Simulation summary

At the rev-vdW-DF2 level, *CH$_2$CHC(O)CHC + *O → *CHCHC(O)CHC + *OH on Ru(0001) (remark: not checked against measurements) shows a reaction energy (each species adsorbed separately) of 0.50 eV.